Computed values

Sc₂Te₂Se (#194), neutral Se-site vacancy
functional: r2SCAN
change in total supercell magnetisation on introducing a vacancy: 0.00 μB

Pm₈Al₃N₆ (#164), neutral Al-site vacancy
functional: r2SCAN
remark: 4f moments left out
change in total supercell magnetisation on introducing a vacancy: 0.00 μB

(H₃O)LiSO₄ (#33), neutral O-site vacancy
functional: r2SCAN
change in total supercell magnetisation on introducing a vacancy: 0.00 μB

Ba3Ge4Se (I4/mcm), neutral Se vacancy
functional: r2SCAN
change in total supercell magnetisation on introducing a vacancy: 0.91 μB

CaCrTeO₆ (#163), neutral Te-site vacancy
functional: r2SCAN
change in total supercell magnetisation on introducing a vacancy: 2 μB

ScNb₃O₆ (#182), neutral Nb-site vacancy
functional: r2SCAN
change in total supercell magnetisation on introducing a vacancy: 1 μB

Fe₂VAl (#160), neutral Fe-site vacancy
functional: r2SCAN
change in total supercell magnetisation on introducing a vacancy: 0.00 μB

AgPt2Se3 (P-3m1), neutral Ag vacancy
functional: r²SCAN+rVV10
change in total supercell magnetisation on introducing a vacancy: 0.00 μB

Chevrel-phase SnMo₆S₈, neutral S-site vacancy
functional: r2SCAN
change in total supercell magnetisation on introducing a vacancy: 0.00 μB

Ni₄GeSi (#187), neutral Ni-site vacancy
functional: r2SCAN
change in total supercell magnetisation on introducing a vacancy: 0.00 μB

PbZrO4 (I41/a), neutral O vacancy
functional: r2SCAN
change in total supercell magnetisation on introducing a vacancy: 0.00 μB

KSrCaYTe4 (P2/m), neutral Te vacancy
functional: r²SCAN+rVV10
change in total supercell magnetisation on introducing a vacancy: 0.00 μB

CsZr2N3 (I4/mmm), neutral N vacancy
functional: r2SCAN
change in total supercell magnetisation on introducing a vacancy: 0.00 μB

Cs₂PbSe₂ (#14), neutral Se-site vacancy
functional: r²SCAN+rVV10
change in total supercell magnetisation on introducing a vacancy: 0.00 μB

KY₂CuS₄ (#63), neutral S-site vacancy
functional: r2SCAN
change in total supercell magnetisation on introducing a vacancy: 0.00 μB

Er₂ZnSe₄ (#166), neutral Se-site vacancy
functional: r2SCAN
remark: 4f moments left out
change in total supercell magnetisation on introducing a vacancy: 0.00 μB